Task: estimate the HSE06 result for Zr3Pd2Pt2As4 in Fmm2, No. 42.
Answer: mixing enthalpy with respect to I-42m Zr3Pt4As4 and I-42m Zr3Pd4As4 0.012 meV atom⁻¹